Calculated properties

With optB88-vdW//rev-vdW-DF2, we obtain for the dissociation of adsorbed AlCl3 into adsorbed AlCl2 and Cl on Mo(111) (remark: the same calculation in rev-vdW-DF2 missed its lab check; it probably has a faster way to split) an activation energy from the adsorbed reactant of 0.31 eV and a transition-state energy referenced to the vapour-phase reactant of -3.52 eV. Calculations on the reaction CpH* → (Cp)* + H* on Al/Ni-terminated NiAl(110) precovered with 6.4 Al(CH3) per nm² (0.94 nm² cell) with rev-vdW-DF2 (remark: this method missed its lab check on clean surfaces' barriers; the layer rearranges into a higher form than its reference, and a lower one may exist) yield an activation energy from the adsorbed reactant of 2.36 eV, a reverse activation barrier from the separately adsorbed products of 1.08 eV and a transition-state energy referenced to the vapour-phase reactant of 2.10 eV. With r2SCAN+rVV10//rev-vdW-DF2, we obtain for NHNH_ad → 2 NH_ad on Rh(111) (remark: the same calculation in rev-vdW-DF2 missed its lab check; the slab's lower magnetic state isn't used) an activation energy from the adsorbed reactant of 0.79 eV and a transition-state energy referenced to the vapour-phase reactant of -1.47 eV. With rev-vdW-DF2, we obtain for the reaction NH2* → NH* + H* on Si-terminated C54-TiSi2(111) (remark: this method missed its lab check) an activation energy from the adsorbed reactant of 1.13 eV. Calculations on the reaction AlH(CH3)Cl* → AlH(CH3)* + Cl* on Al/Rh-terminated RhAl(110) with rev-vdW-DF2 (remark: this method missed its lab check) yield an activation energy from the adsorbed reactant of 0.11 eV and a transition-state energy referenced to the vapour-phase reactant of -2.54 eV. With optB88-vdW//rev-vdW-DF2, we obtain for the reaction tmeda* → CH3N(CH2)CH2CH2N(CH3)CH3* + H* on Al/Co-terminated CoAl(110) (tmeda: tetramethylethylenediamine) (remark: the same calculation in rev-vdW-DF2 missed its lab check) an activation energy from the adsorbed reactant of 0.75 eV and a transition-state energy referenced to the vapour-phase reactant of -0.74 eV. Calculations on Al(CH3)3(ads) → Al(CH3)2(ads) + CH3(ads) on Al3Sc(111) (Al/Sc termination, Al precoverage 16.4 nm⁻²) (1.16 nm² cell) with RPBE//rev-vdW-DF2 (remark: the surface itself rearranges; an adsorbed state may be short-lived; only an estimate, as no saddle converged; the top lies below the separated reactants or products) yield an activation energy from the adsorbed reactant of -0.02 eV. With rev-vdW-DF2, we obtain for the reaction SiBrI2* → SiBrI* + I* on Si-terminated tetragonal MoSi2(112) (remark: this method missed its lab check; the surface itself rearranges) an activation energy from the adsorbed reactant of 0.33 eV. Calculations on the reaction Zr(CH3)(Cp)* → Zr(CH3)* + (Cp)* on Si-terminated ZrSi2(021) (axes c < a < b) with optB88-vdW//rev-vdW-DF2 (remark: the same calculation in rev-vdW-DF2 missed its lab check) yield an activation energy from the adsorbed reactant of 2.05 eV. With rev-vdW-DF2, we obtain for the reaction Co(Cp)* → Co* + (Cp)* on Co/Si-terminated CoSi(100) (remark: this method missed its lab check; a much lower path may exist; DFT didn't follow the whole path) an activation energy from the adsorbed reactant of 2.23 eV. Calculations on the reaction CH3C(C)CH* → CH3C(C)C* + H* on Ir(111) with optB88-vdW//rev-vdW-DF2 (remark: the same calculation in rev-vdW-DF2 missed its lab check) yield an activation energy from the adsorbed reactant of 0.94 eV. With optB88-vdW//rev-vdW-DF2, we obtain for WCl* + * → W* + Cl* on Si-terminated tetragonal WSi2(112), with * a surface site (remark: the same calculation in rev-vdW-DF2 missed its lab check) an activation energy from the adsorbed reactant of 1.37 eV. Calculations on the reaction dmap* → CH3CHCH2N(CH3)CH3* + O* on Al-terminated θ-CuAl2(001) (dmap: 1-dimethylamino-2-propoxide) with rev-vdW-DF2 (remark: this method missed its lab check; a structure isn't fully relaxed) yield an activation energy from the adsorbed reactant of 1.02 eV. Calculations on the dissociation of adsorbed CH3C into adsorbed CH2C and H on Co(0001) with optB88-vdW//rev-vdW-DF2 (remark: the same calculation in rev-vdW-DF2 missed its lab check) yield an activation energy from the adsorbed reactant of 0.76 eV. With r2SCAN+rVV10//rev-vdW-DF2, we obtain for the dissociation of adsorbed CNH2 into adsorbed CNH and H on the Ni/Si-terminated NiSi(111) surface (remark: the same calculation in rev-vdW-DF2 missed its lab check) an activation energy from the adsorbed reactant of 0.87 eV. With optB88-vdW//rev-vdW-DF2, we obtain for the dissociation of adsorbed HN(CH3)2 into adsorbed N(CH3)2 and H on the Hf/N-terminated HfN(100) surface (remark: the same calculation in rev-vdW-DF2 missed its lab check; the program warned about an electronic state) an activation energy from the adsorbed reactant of 0.94 eV and a transition-state energy referenced to the vapour-phase reactant of -0.36 eV.